First-principles data

crystal & space group & system & method & remark & result \\
\hline
α-cristobalite SiO$_2$(101) surface with 4.9 single silanol groups per nm² & - & band of the torsion of OH bonded to Si (one mode per cell) at the reacting site before the step Zn-O-H* + HfCl4 → Zn-O-HfCl3* + HCl (earlier: ZnMe2 binds at O-H and loses Me as CH4, then H2O replaces the grafted group's Me with OH, releasing CH4), simulation cell of 1.6 nm² & r2SCAN+rVV10 & - & relative weight of the specified vibration in the band 78 % \\
Si-N bond breaking by H2O in the water-solvated SiF$_3$-NHBH$_2$ cluster model of SiBN & - & pure water, 3 explicit water molecules added, via the associative pathway & LC-ωPBE-D3(BJ)/SMD//B3LYP-D4 & this method missed its lab check; in ωB97M-V/SMD it lies below a neighboring minimum, so is no barrier from that side & G$_{rel}$ of the 3rd TS (Si-N bond-breaking step, T = 25 °C, zero at isolated reactants) 13.6 kJ mol⁻¹ \\
amorphous In-Ga-O with In:Ga = 2:1 & - & In atom (bonded to 6 O at 2.09 to 2.31 Å), defect-free quenched configuration #5 & r²SCAN & such values missed their lab check, which had only other elements; a learned potential made the glass & indium-115 quadrupolar coupling C_Q 157 MHz; electric-field-gradient (EFG) asymmetry η 0.40 \\
wurtzite ZnO & P63mc & Li on Zn's site next to Li on Zn's site, in its lowest form at each charge & HSE06 & the pair may not be bound; not checked against measurements & hydrostatic strain-induced shift in formation energy for charge state q = -2 at ΔV/V = -1.5%, with E$_F$ at the valence band maximum -90 meV; hydrostatic strain-induced shift in formation energy for charge state q = -2 at ΔV/V = +1.5%, with E$_F$ at the valence band maximum 70 meV; change in defect formation energy at -2% biaxial strain in the (001) plane for charge state -2, with the Fermi level at the VBM -165 meV; change in defect formation energy at +2% biaxial strain in the (001) plane for charge state -2, with the Fermi level at the VBM 94 meV; ΔE$_{form}$ (-1% strain, uniaxial stress ∥ [100], q = -2, E$_F$ at VBM, most stable orientation) -55 meV; ΔE$_{form}$ (+1% strain, uniaxial stress ∥ [100], q = -2, E$_F$ at VBM, most stable orientation) -17 meV \\
Co (cobalt metal) & Fm$\bar{3}$m & pair of substitutional titanium (replacing cobalt) and interstitial carbon atoms, supercell with 108 lattice sites & RPBE on rescaled r2SCAN geometries & not checked against measurements & E$_b$ of the most stable configuration found (E$_b$ > 0 for attraction) 0.127 eV \\
dissociation step *(CH3)2NNH2 → *N(CH3)2 + *NH2 on O/Ru(0001) with 9.8 O atoms per nm² already on the surface & - & slab cell with a surface area of 1.02 nm² & rev-vdW-DF2 & this method missed its lab check on clean surfaces' barriers & E$_a$ from the adsorbed reactant 0.70 eV; change in transition-state energy from the clean surface, with both energies relative to the gas 0.16 eV \\
amorphous In-Zn-O with In:Zn = 1:2 & - & O atom (of a hydroxyl; neighbours In at 2.22 Å (which has 6 O), In at 2.26 Å (6 O), Zn at 2.29 Å (5 O); H at 0.973 Å; 0.97 Å from the defect) at interstitial H (charge +1; as a hydroxyl; nearest metals Zn at 2.3 Å, Zn at 2.5 Å, In at 2.7 Å, In at 2.7 Å and In at 2.7 Å) & r2SCAN with a full core hole & such values missed their lab check; a learned potential made the glass & O K-edge NEXAFS onset shift referenced to the same atom without the defect 1.65 eV; O K-edge XAS centroid shift vs. the same atom in the defect-free structure 0.87 eV \\
α-aluminium oxide & R$\bar{3}$c & Co in an interstitial position, charge +1, spin 1, about S6 symmetry, nucleus: Co with 6 O at 2.05 Å and 2 Al at 2.18 Å, part of the defect and with the most spin & r2SCAN on HSE06 geometries & not checked against measurements & ⁵⁹Co nuclear quadrupole coupling constant 20.2 MHz \\
CuAu-I ordered In$_{0.5}$Ga$_{0.5}$As & - & pair made of As-site C and H in an interstitial position, alternating In and Ga (001) layers (actual alloy largely disordered), q = 0, point group Cs & PBEsol at r2SCAN's lattice & the structure may be metastable in r2SCAN & defect bond length d_C-H from a single-k-point calculation in the 64-site supercell 1.119 Å \\
bare W(110) surface & - & ordered monolayer of the carboxylic acid C3H6O2 (R-COOH → RCOO* + ½ H2, R = ethyl), areal density 3.54 nm⁻², 1-molecule supercell & r2SCAN+rVV10 on rev-vdW-DF2 geometries & this kind of calculation missed its lab check; such changes were mostly too negative; a carboxylate has bent over, and binds through its carbon too & WF shift vs. uncoated substrate -1.22 eV \\
single interstitial Ti atom in a-Ta$_{39}$Al$_{14}$N$_{47}$ & - & largest interstitial voids as initial sites, relaxed, arithmetic mean over sites & RPBE on r2SCAN geometries & the same calculation in r2SCAN missed its lab check; a learned potential made the glass; some hops end in hardly any well; single hops understate the barrier to diffusion & minimum single-hop barrier 1.31 eV; E$_{sol}$ at the saddle point of the easiest hop, referenced to bulk Ti 1.42 eV \\
beta-trisilicon tetranitride & P6$_3$/m & pair made of a N vacancy and H in an interstitial position, 3-coordinate N site, mean N–Si bond length 1.74 Å, spin-only moments 0 μB (charge 0) and 1 μB (charge -1), charge 0 in a higher-lying local minimum & HISS & one charge is never the lowest (negative U); this method missed its lab check & (0/1−) CTL above the VBM 4.56 eV; (0/1−) CTL below the CBM 2.06 eV \\
a shorted capacitor of wurtzite Al0.67Sc0.33N (0001) between Mo(110) electrodes & - & 8 cation planes thick, ordered alloy with zigzag chains of the rarer cation, bcc Mo strained to fit the film, abrupt single-domain model, with Al in place of all the outermost cations at its top interface & LDA on r2SCAN+rVV10 geometries & not checked against measurements; such voltages were far off in lab checks, mostly with the wrong sign & built-in bias from the top-minus-bottom electron barrier difference at zero electric displacement -0.04 V \\
monoclinic zirconium oxide & P2$_1$/c & pair made of O-site F and Zr-site Ga, charge -2, on the O site with 3 Zr at 2.05 to 2.16 Å, atom: F with 2 Zr at 2.07 to 2.21 Å, 1 Ga at 2.34 Å and 1 O at 2.46 Å, part of the defect & r2SCAN ΔSCF & such values missed their lab check, which had only other elements & F 1s binding energy minus that of fluorine substituting for oxygen in charge state +1 -1.48 eV; initial-state F 1s binding-energy shift with respect to the F_O defect with charge +1 -1.18 eV; final-state screening term in ΔE$_B$(F 1s) relative to F_O(q = +1) -0.30 eV \\
porous methylated silica glass (SiCOH) containing two CH3 groups per three Si (modeled by Si$_{27}$C$_{18}$O$_{45}$H$_{54}$) & - & reaction Si-CH3 + HBr → Si-Br + CH4 of one molecule with one Si-CH3 bond, at one 1.84 Å Si–C linkage selected for a low-energy saddle point, target Si bonded to 3 O and 1 C, leaving C to 3 H and 1 Si, with Si–C–X angles of 111°, 111° and 111° & r2SCAN on r2SCAN+rVV10 geometries & the same calculation in r2SCAN+rVV10 missed its lab check on reaction energies; the glass is a bond-switching model & reaction energy ΔE (from the isolated molecule and bare glass, byproduct released as gas, negative if favorable) -1.02 eV \\
interstitial O atom close to the interface between Al$_2$O$_3$ and 4H-SiC(0001) & - & 5.0 Å from interface 2 into the 4H-SiC, C-face (000$\bar{1}$) 4H-SiC in contact with Al$_2$O$_3$, 1×C + 2×Si bonds for Q = +2, 3×Si bonds for Q = -2 & HSE06 & one site in one model; shallow levels aren't counted; involves a charge that breaks a bond of the interface's own & thermodynamically stable charge state with E$_F$ at the 4H-SiC valence band maximum 1 e; thermodynamically stable charge state with the Fermi level at the 4H-SiC CBM -2 e \\